Q: What does HISS give for O vacancy in the vicinity of the a-InGaZnO4/a-SiO2 interface (5.3 Å into the amorphous InGaZnO4 from interface 2, at a site bonded to 2 In + 2 Zn, Fermi level at the VBM of amorphous InGaZnO4, against O2 molecules) (remark: one site in one model; not converged with the cell's size; a lower structure may be missing; not checked against measurements)?
A: The formation energy of the defect with charge q = +2 is -3.63 eV.

Q: What does rev-vdW-DF2 give for Ta(cyclo[CCHCHCHCH]) adsorbed on Al-terminated Al3Ta(110) (remark: this method missed its lab check)?
A: The formation energy with Ta(s), CH4(g) and H2(g) as reference states is 5.76 eV.

Q: What does optB88-vdW//rev-vdW-DF2 give for cyclo-[C(CH(CH3)2)CHCH2C(CH3)CHCH] on Ru(0001) (remark: the same calculation in rev-vdW-DF2 missed its lab check)?
A: The formation energy referenced to gas-phase CH4 and H2 is 6.07 eV.

Task: estimate the RPBE//rev-vdW-DF2 result for OH adsorbed on the Si-terminated (10-11) surface of hexagonal MoSi2 (remark: the same calculation in rev-vdW-DF2 missed its lab check).
Answer: formation energy referenced to gas-phase H2O and H2 -0.69 eV

Task: estimate the r2SCAN meta-GGA result for the nitrogen-on-oxygen substitutional defect in InGaZnO4 (amorphous) (at an O site originally bonded to In at 2.05 Å, In at 2.06 Å, In at 2.12 Å, Fermi level at the conduction band minimum, against ½N2 and ½O2) (remark: a learned potential made the glass; not checked against measurements, and a related check on crystals missed; one site in one model).
Answer: formation energy at charge -1 4.27 eV

Task: estimate the HISS result for O vacancy in the vicinity of the a-In3GaZn2O8/a-HfO2 interface (0.1 Å into the amorphous HfO2 from interface 2, at a site bonded to 2 Hf + 1 Zn, Fermi level at the VBM of amorphous In3GaZn2O8, against O2 molecules) (remark: one site in one model; a nearby site is lower; a lower state of another sort isn't counted; a lower structure may be missing; not checked against measurements).
Answer: formation energy of the defect with charge q = +2 -3.15 eV

Task: estimate the r²SCAN+rVV10//rev-vdW-DF2 result for Rh(CH3C(CH2)CH3)F5/RhAl(110) (Al/Rh-terminated) (remark: the same calculation in rev-vdW-DF2 missed its lab check; some starts fell apart, so it may be short-lived).
Answer: E_form using solid Rh and CH4, HF and H2 gases as references 2.38 eV

Task: estimate the HISS result for interstitial H near the interface of amorphous HfO2 on amorphous SiO2 (4.0 Å into the amorphous SiO2 from interface 2, bonded to 1 O at charge +1, bonded to 1 Si at charge -1, Fermi level at the VBM of amorphous HfO2, against H2 molecules) (remark: one site in one model; its depth differs with its charge; not checked against measurements).
Answer: formation energy of the defect with charge q = +1 -2.98 eV